| crystal | space group | case | functional | result |
|---|---|---|---|---|
| LiPt2In4 | P4/mmm | - | DFT (r2SCAN) | energy of formation -0.6 eV per atom |
| Rb2Au3TlSb2 | R-3m | - | r2SCAN+rVV10 | hole mass in the heaviest direction 1.34 mₑ; holes' distance to the next band at their edge 0.28 eV; electrons' least distance to the next band, among the states near their edge 1.05 eV; holes' least distance to the next band, among the states near their edge 0.11 eV |
| Ba2SrIn2O6 | I4/mmm | - | DD-r2SCANH with spin-orbit coupling | theoretical band gap 3.2 eV |
| GeOSe | Cmc21 | - | r2SCAN+rVV10 | volume 21 Å³ per atom |
| Na2LiNbS4 | I-4 | - | r2SCAN+rVV10 | volume 25 Å³ per atom |
| LiPd4H4 | I4/m | - | DFT (r2SCAN) | resistivity at 300 K 28 μΩ cm |
| AuScGe2Se4 | I4/mmm | - | r2SCAN+rVV10 | theoretical band gap 0.0 eV |
| CaMgSi | Pnma | - | DFT (r2SCAN) | net moment 0.0 μB per atom |
| CdSb8As | Cm | no spin | r2SCAN+rVV10 | theoretical band gap 0.0 eV |
| GaSi2P | R3m | - | G0W0 from r2SCAN | theoretical excess of the least direct gap over the band gap by G0W0, before the exciton 0.47 eV |
| ThRhAu | P4/nmm | - | DFT (r2SCAN) | density 14.01 g/cm³; energy above competing phases -14 meV/atom; cohesive energy 5.80 eV/atom; states at Fermi level 0.43 per eV per atom |
| LiLaS2 | P3m1 | - | r2SCAN+rVV10 | energy of formation -2.1 eV per atom |